First-principles data

We ran PBEsol0 on PbMgSSe (space group R3m) and found that its calculated band gap is 3.00 eV.
We ran rev-vdW-DF2 on MnNiP2S6 (space group C2) and found that its calculated band gap is 0.24 eV.